Calculated properties

According to HSE06 (partly with r2SCAN force constants) + T-matrix, O incorporated on the C sublattice in zinc-blende SiC (charge +2) (remark: not checked against measurements; the defect's scattering is probably a little low; a weak resonance can come from the cell's size) has a resonant phonon-scattering frequency of 6.1 THz.